Q: What does optB86b-vdW give for a bilayer of α-In2Se3-type Al2Te3 (fourfold side down) on α-In2Se3-type Al2Te3 (fourfold side up) sliding from AcBbA BaAcB to AcBbA CbBaC stacking (sites lettered from the bottom, anions in capitals) (remark: not checked against measurements; sensitive to the choice of valence shells)?
A: The interlayer binding energy (in AcBbA CbBaC stacking) is 18.81 meV/Å² and the peak interlayer shear stress (out of AcBbA CbBaC stacking) is 323 MPa.

Task: estimate the r2SCAN ΔSCF on HSE06 geometries result for an O atom (bonded to 2 Si at 1.66 to 1.67 Å with an angle of 130°; bonded to the added Si; 0.4 Å into the amorphous HfO2 from the SiO2/HfO2 interface nearest the channel's lower face) at Si on Hf's site (charge 0; 1.9 Å into the amorphous HfO2 from the SiO2/HfO2 interface nearest the channel's lower face) in a stack of HfO2-on-SiO2 dielectric stack on the (001) surface of silicon (remark: atoms' shifts narrowly missed their lab check; one small model of the interface; includes a wider rearrangement of the stack; includes this model's interface dipole).
Answer: EB(O 1s) − mean EB(O 1s, interior of defect-free a-SiO2 on the upper channel face) 0.06 eV

Q: What does r2SCAN ΔSCF on r2SCAN+rVV10 geometries give for an F atom (bonded to 3 La of the surface; F-surface La 2.46 to 2.59 Å) of reacted XeF2 (split into Xe (on La) and 2 × F (on La)) on La2O3(0001) (hexagonal phase, clean surface) (adsorbate coverage of 0.83 per nm²) (remark: not checked against measurements; other products may be lower; a little less sure, as it converged slowly)?
A: The F 1s binding energy shift relative to F bonded to Xe in gas-phase XeF2 is -2.28 eV and the final-state contribution to the F 1s core-level shift relative to F bonded to Xe in gas-phase XeF2 is -1.06 eV.

Q: What does ωB97M-V/SMD//B3LYP-D4 give for the aqueous cleavage of the In-N bond of In(OH)2(H2O)-NH2 (a cluster model of InN) by OH⁻ (3 further explicit waters, etchant at 1 mol/L, hydrolysis) (remark: this method missed its lab check; includes the metal's uptake of water; the metal may hold too few waters)?
A: The G_rel of the product complex (25 °C, reference: infinitely separated reactants) is -1.3 kJ mol⁻¹.

Q: What does RPBE//rev-vdW-DF2 give for MoO2Cl2* dissociation to MoOCl2* + O* on NH/Mo(321) with 12.6 NH species/nm² (A = 1.11 nm²) (remark: a bond is so stretched that an adsorbate may be little more than its pieces; it may split as it lands; the barrier may be far too high, as the path may not begin at the reactant's lowest pose; the layer rearranges into a higher form than its reference, and a lower one may exist; the barrier may be far too high, as the top wasn't joined to the reactant; no saddle, as the path falls straight to the products)?
A: The forward barrier on the proposed reaction coordinate, measured from the adsorbed reactant is 0.63 eV.

Task: estimate the ωB97M-V/C-PCM//B3LYP-D4 with no outer waters and a literature proton hydration energy result for the aqueous [Co(C3H4N2)(H2O)5]³⁺/²⁺ couple (ligand, in any protonation state: imidazole) (remark: the same calculation in ωB97M-V/SMD missed its lab check; a species may have a lower form).
Answer: E⁰ vs. standard hydrogen electrode 3.06 V

Q: What does DFT (PBEsol) give for the band of the Zn-C stretch of CH2 bonded to C and Zn (mixed with the bend of OH bonded to Hf and Si; one mode per cell) at the reacting site after the step Hf-O-H* + ZnEt2 → Hf-O-ZnEt* + C2H6 (earlier: HfCl4 binds at O-H and loses Cl as HCl, then H2O replaces the grafted group's Cl with OH, releasing HCl (three times)) on α-cristobalite SiO2(101) with a single-silanol density of 4.9 nm⁻² (simulation cell of 1.6 nm²) (remark: such values missed their lab check in r2SCAN+rVV10; another conformer than in r2SCAN+rVV10; the product may have lower forms; less sure, as it couples to atoms that were held)?
A: The harmonic normal-mode frequency is 543 cm⁻¹.

Task: estimate the r2SCAN ΔSCF on r2SCAN+rVV10 geometries result for an O atom (in Cl2HHfO; bonded to H and Hf, and to Ga of the surface; donating an H bond to O) of the adsorbed product of the step O-HfCl3* + H2O → O-HfCl2(OH)* + HCl (earlier: HfCl4 binds at O-H and loses Cl as HCl) on amorphous InGaZnO4 with 6.9 OH groups/nm² (adsorbate coverage of 0.86 per nm²) (remark: not checked against measurements; one small patch, and a learned potential made the glass; the surface is metastable, as it has a lower form; the product may have lower forms).
Answer: ΔEB(O 1s) relative to O bound to 2 H in H2O(g) -4.02 eV, initial-state contribution to the O 1s core-level shift relative to O bonded to 2 H in gas-phase H2O -0.71 eV and final-state component ΔE_final of the O 1s shift from O bonded to 2 H in H2O gas -3.31 eV

Q: What does r2SCAN-D4//ωB97X-D3(BJ) give for the gas-phase dissociative ionization e⁻ + BH(iPr)2 → BH(iPr)⁺ (rearranged) + iPr + 2 e⁻ (remark: not checked against measurements)?
A: The thermochemical threshold Eth(0 K) is 10.40 eV.

Q: What does LDA on r2SCAN+rVV10 geometries give for a RuAl(110)/FE-Hf0.5Zr0.5O2(001) (Pca2_1)/RuAl(110) junction at zero bias (short circuit) (8 cation planes thick, ordered alloy, CsCl-type RuAl strained to fit the film, abrupt single-domain model, polarization counted from cubic fluorite, with 1 O removed for each outermost cation at its top interface, polarized away from the top interface) (remark: not checked against measurements)?
A: The change in conduction band offset at the top electrode relative to the stoichiometric interface is -0.15 eV.

Task: estimate the r2SCAN meta-GGA result for C on S's site next to F on S's site in 2H-MoS2 (space group P63/mmc) (2H polytype, at the measured lattice, charge -1, Cs symmetry, local vibrational mode: the 3rd highest of 4).
Answer: KE(defect C)/KE(mode) 0.85, KE(defect F)/KE(mode) 0.04, fractional contribution to the mode kinetic energy from a Mo neighbour 1.94 Å away from the C of the defect 0.04, higher of the kinetic energy distribution (KED) fractions for the 2 molybdenum atoms 1.99 Å from the defect's carbon 0.03, mode KE fraction on one Mo at 1.99 Å from defect C (lower of 2 values) 0.03 and vibration angle of the defect's C atom with respect to the c-axis 4 degrees

Q: What does HSE06 on r2SCAN geometries give for an added Co atom in a-GeO2 (net charge +3, Fermi energy at midgap, cell average over ground-state sites) (remark: not checked against measurements; a learned potential made the glass)?
A: The solution energy with a gas-phase Co atom as reference is -1.68 eV.

Q: What does RPBE on rescaled rev-vdW-DF2 geometries give for inward diffusion of C at the N-terminated ε-TaN(10-11) surface (1.2 C atoms/nm², from its most stable site on the surface to that up to 2.15 Å deep) (remark: not checked against measurements)?
A: The overall energy barrier without zero-point correction is 1.65 eV.

Task: estimate the HSE06+D3(BJ) result for the H interstitial near the amorphous Al2O3/monolayer MoS2 interface (site in a-Al2O3 at 0.4 Å from interface no. 1, bound to 1 O in the +1 state and to 1 S in the -1 state) (remark: one site in one model; shallow levels aren't counted).
Answer: stable charge state across the band gap of monolayer MoS2 1 e

Task: estimate the RPBE result for O-vacancy defect near the interface of an amorphous HfO2 film on amorphous SiO2 (model #2) (1.0 Å into the amorphous HfO2 from interface 1, total charge 0, reaction: the O vacancy + H2 → 2 H on its cations) (remark: one path at one site in one model; the H2 is bound to the site; the start is hardly a minimum; not checked against measurements).
Answer: activation barrier in the forward direction 0.03 eV and reaction energy, ΔE -1.15 eV

Q: What does r2SCAN+rVV10 give for initially unpassivated ruthenium (10-10) surface with hydrogen adsorbed to an areal density of 26.2 atoms/nm² (cell area 0.92 nm²) (remark: r2SCAN+rVV10's magnetism here may be an artefact)?
A: The average Bader charge, before surface modification, on surface Ru atoms that receive 2 added H is -0.03 e, the final-state mean Bader charge of surface ruthenium bonded to 2 added H is 0.15 e, the average initial length of the Ru–Ru back bonds left unbroken by the modification, for surface Ru atoms that bond to 2 added H is 2.642 angstrom and the average length of the unbroken Ru–Ru back bonds after surface modification, for surface Ru atoms with 2 added H attached is 2.653 angstrom.

Q: What does DFT (PBEsol) give for CaTiO3 in the perovskite structure with 3 Nd and 3 Al substituting for Ca and Ti, respectively, per 8 f.u. (single quasirandom supercell, lattice fixed at its zero-stress parameters, P1 symmetry, a ≤ b ≤ c in pseudocubic notation, single-domain state at 0 K) (remark: the same calculation in r2SCAN+rVV10 missed its lab check; the perovskite cell's tilts and polarity may come from its cation order; the cell is polar, so this may be a frozen ferroelectric's response; r2SCAN+rVV10 overestimates undoped CaTiO3's permittivity)?
A: The smallest eigenvalue of the static dielectric tensor is 40.9, the middle eigenvalue of the static dielectric tensor is 62.9 and the maximum principal static relative permittivity is 74.7.

Task: estimate the rev-vdW-DF2 result for CHNH2* → CNH2* + H* on Al/Cu-terminated η2-CuAl(001) (axes b < c < a) (remark: not checked against measurements).
Answer: reaction energy relative to isolated adsorbed species, without coadsorbate interactions 0.95 eV

Q: What does r2SCAN on HSE06 geometries give for a pair made of a lattice vacancy and an In substitutional in α-germanium (at the measured lattice, charge -2, spin 1/2, about C2h symmetry, nucleus: In with 6 Ge at 2.83 to 2.86 Å, part of the defect, 2.85 Å from the atom with the most spin) (remark: probably depends on the cell's size; sensitive to the k-mesh; the isotropic part lacks core polarization; in a test radical the isotropic part was over 25% off the all-electron value)?
A: The isotropic hyperfine coupling constant a_iso for ¹¹⁵In is -210 MHz and the ¹¹⁵In dipolar hyperfine coupling T (A∥ = A_iso + 2T) is 1.84 MHz.

Q: What does LAK on r2SCAN geometries give for I-doped ZnSe (F-43m, 6.9×10²⁰ cm⁻³, 3.12% of Se sites substituted) (without spin-orbit coupling, periodic arrangement of neutral dopant atoms, undoped bulk r2SCAN cell dimensions) (remark: not checked against measurements; the sampled k-points may miss some valleys)?
A: The Fermi energy above the conduction band edge for jellium doping of the pure host to the same electron density is 1.074 eV.

Task: estimate the r2SCAN+rVV10 + harmonic transition-state theory on rescaled rev-vdW-DF2 geometries and vibrations result for inward B diffusion at W(110) (boron at 1.8 atoms per nm², moving from its lowest energy minimum at depths up to 2.15 Å to its lowest at depths of 2.15 to 4.3 Å) (remark: not checked against measurements).
Answer: log10 of the rate coefficient in 1/s at 200 °C -17.0, log10 of the rate coefficient in 1/s at 300 °C -11.7 and log10 of the rate coefficient in 1/s at 400 °C -8.0

Task: estimate the HSE06 on r2SCAN geometries result for an O atom (bonded to 2 Ga and 1 Zn; 2.78 Å from the defect) at an O vacancy (charge 0; the missing O was bonded to 2 Ga and 1 Zn; nearest metals Ga at 1.2 Å, Ga at 1.7 Å, Zn at 2.7 Å, Ga at 3.1 Å and Zn at 3.3 Å) in non-crystalline Ga-Zn oxide of metal composition Ga:Zn = 1:1 (remark: such values missed their lab check; a learned potential made the glass).
Answer: ¹⁷O NMR quadrupolar coupling parameter C_Q 5.39 MHz

Q: What does RPBE give for P diffusion along the coincidence-site-lattice interface between Rh(111) and β-Si3N4(0001) (25:3 lattice match, 30° rotation, strains of 2% and 2% in Si3N4) (remark: the same calculation in r2SCAN missed its lab check; an idealized interface)?
A: The relative stability of substitutional P (energy above the lowest-energy P state there) is 0.00 eV, the energy of the P–vacancy complex on Rh sites above the most stable P configuration there is 0.84 eV and the E(P interstitial or interstitialcy) − E(most stable P state there) is 0.96 eV.

Q: What does rev-vdW-DF2 on r2SCAN+rVV10 geometries give for one Ne atom in vitreous Zr2Al2O7 (remark: not checked against measurements; a learned potential made the glass)?
A: The median over 5 cells of the minimum solution energy (relative to the free gas, negative if bound) is 0.45 eV.

Task: estimate the LAK on r2SCAN geometries result for an O atom (bonded to 1 In and 2 Zn at 1.92 to 2.08 Å) in non-crystalline In-Zn oxide of metal composition In:Zn = 1:2 (melt-quench model no. 4, without defects) (remark: such values missed their lab check; a learned potential made the glass).
Answer: ¹⁷O NMR quadrupolar coupling parameter C_Q 4.26 MHz

Task: estimate the harmonic transition-state theory on rev-vdW-DF2 result for the reaction Ni(EtCp)2* → Ni(cyclo[C(CHCH3)CHCHCHCH])(EtCp)* + H* on Ni/Si-terminated NiSi(111) precovered with 2.6 Si per nm² (A = 1.54 nm²) (remark: this method missed its lab check on clean surfaces' barriers; may be too fast, as any rise to the separated fragments isn't counted).
Answer: log10(k1/s⁻¹), forward step, T = 200 °C 3.9, log10(k1/s⁻¹), forward step, T = 300 °C 5.6, log10(k1/s⁻¹), forward step, T = 400 °C 6.9 and log10 of the reactive sticking probability at 300 °C -0.1

Task: estimate the PBE0-D3(BJ)/SMD//B3LYP-D4 result for the aqueous reaction between the HF2⁻ anion and SiH(SiH3)F-H (a cluster analogue of silicon) that breaks the Si–H bond (plus 3 explicit H2O, etchant conc. 1 M, proceeding associatively) (remark: this method missed its lab check; the change with temperature is unreliable).
Answer: log10 k (Eyring, per bond, k in s⁻¹, 80 °C, 1 M etchant) 4.0

Q: What does r2SCAN meta-GGA give for In_{i} diffusion in zirconium disilicide (space group Cmcm) (unit cell chosen so that c < a < b) (remark: not checked against measurements)?
A: The Em in the (010) plane is 1.77 eV, the activation energy for migration in three dimensions is 2.27 eV and the transition-state solution energy of In, highest saddle, vs. elemental bulk In is 5.57 eV.

Task: estimate the r2SCAN meta-GGA result for an O atom (bonded to 2 In and 2 Ga; 2.52 Å from the defect) at an O vacancy holding one H (charge -1; as H on metal; the missing O was bonded to 2 In and 1 Ga; nearest metals Ga at 1.5 Å, In at 2.0 Å, In at 2.6 Å, In at 3.2 Å and Ga at 3.2 Å) in non-crystalline In-Ga oxide of metal composition In:Ga = 2:1 (remark: not checked against measurements; a learned potential made the glass; it may ionize in a larger cell; metals trap two of the electrons, and in HSE06 such forms are almost never as stable as charge +1; without the cell's charged background, about 0.2 eV higher per unit of positive charge; with the core hole its sign may differ).
Answer: initial-state O 1s core-level shift (CLS) from the mean O binding energy in the defect-free film 0.63 eV and change in the atom's initial-state O 1s binding energy on introducing the defect 0.17 eV

Task: estimate the B3LYP-D4/C-PCM result for the second transition state in the aqueous cleavage of the Si-As bond of SiF3-AsH2 (a cluster model of arsenic-doped silicon) by HF (3 further explicit waters, etchant at 1 mol/L, associative path; at this point: Si-O forms).
Answer: distance between the central Si and the leaving As 2.410 angstrom, imaginary frequency magnitude 65 cm⁻¹, r(Si–O, forming) 2.726 angstrom and entering group–reaction centre–leaving group angle 79 degrees

Task: estimate the RPBE//rev-vdW-DF2 result for the Ni2Al3(10-11) surface reaction Al(CH2CHCH2)(N(CH3)2) → Al(CH2CHCH2) + N(CH3)2 (Al termination, all species adsorbed) (remark: this method puts whole depositions too far uphill).
Answer: reaction energy relative to isolated adsorbed species, without coadsorbate interactions 0.09 eV

Task: estimate the LC-ωPBE-D3(BJ)/SMD//B3LYP-D4 result for the aqueous-phase peracetic acid oxidation of the Si-Ge bond in a Si(OH)3-Ge(SiH3)3 cluster representing SiGe (explicit solvation by 3 extra waters, 1 molar etchant, oxidation in more than one elementary step) (remark: this method missed its lab check; ωB97M-V's barriers for Ge and SiGe are far above those from measured etch rates).
Answer: free energy of activation ΔG_act (25 °C, max. rise from reactants or any prior minimum) 89.4 kJ mol⁻¹ and log10 k (Eyring, per bond, k in s⁻¹, 25 °C, 1 M etchant) -2.9